Simulation summary

Q: What does HSE give for Sc3La2(11-20) surface (R-3m) (d_slab = 5.1 Å)?
A: The density of states within about 0.2 eV of the Fermi energy is 1.129 states/eV per atom.

Q: What does GGA-PBEsol give for Co3B(100) surface (Pnma) (d_slab = 10.2 Å)?
A: The density of states within about 0.2 eV of the Fermi energy is 1.004 states/eV per atom, the near-EF spin polarization is -58.51 % and the maximum site-projected spin moment is 1.603 μ_B.

Task: estimate the MVS result for the (100) surface of BaFe2Se4 (I4/m) (3.8 Å film).
Answer: density of states within about 0.2 eV of the Fermi energy 0.853 states/eV per atom, near-EF spin polarization 59.40 % and maximum site-projected spin moment 3.407 μ_B

Task: estimate the HLE17 result for a slab model of the (110) surface of AuSn (thickness ≈ 15 Å).
Answer: density of states within about 0.2 eV of the Fermi energy 0.435 states/eV per atom

Task: estimate the GGA-PBEsol result for the (11-20) surface of InAuCuBi (P3m1) (6.5 Å film).
Answer: density of states within about 0.2 eV of the Fermi energy 0.539 states/eV per atom

Task: estimate the rVV10 result for a sheet of FeNiTe (P-3m1) (2 layers).
Answer: density of states within about 0.2 eV of the Fermi energy 0.721 states/eV per atom, near-EF spin polarization -8.59 % and M_orb for the most magnetic atomic species 0.049 μ_B

Q: What does r²SCAN+D3(BJ)-ATM give for ordered Mg0.8Zn0.2In(100) surface (P-1) (d_slab = 10.1 Å)?
A: The density of states within about 0.2 eV of the Fermi energy is 0.347 states/eV per atom.

Task: estimate the LDA result for a (0001) film of FeCo4 (about 8 Å thick ({111} on the underlying cubic axes)).
Answer: density of states within about 0.2 eV of the Fermi energy 1.157 states/eV per atom, near-EF spin polarization -70.98 % and maximum site-projected spin moment 2.532 μ_B